First-principles data

We ran r²SCAN on wurtzite AlN with 8.33% Zn and 8.33% Si on the cation sublattice ((0001) film at -1% biaxial strain, one quasi-random Al40Zn4Si4N48 cell, uniform polarization reversal through the layered hexagonal structure) (remark: not checked against measurements) and found that its polarization switching barrier is 534.1 meV per formula unit, its energy of the switched state referenced to the as-built state, dopants staying on the same sites is 0.8 meV per formula unit and its spontaneous polarisation along c, taken as half the switched charge is 140.8 μC/cm².
When w-Ga₀.₇₅Sc₀.₂₅N:La with La at 16.7% of cation sites (stress-free, one quasi-random Ga28Sc12La8N48 cell, uniform polarization reversal through the layered hexagonal structure) is calculated with r²SCAN (remark: not checked against measurements), the polarization switching barrier is 221.8 meV per formula unit, the energy of the switched state referenced to the as-built state, dopants staying on the same sites is -9.1 meV per formula unit and the spontaneous polarisation along c, taken as half the switched charge is 104.7 μC/cm².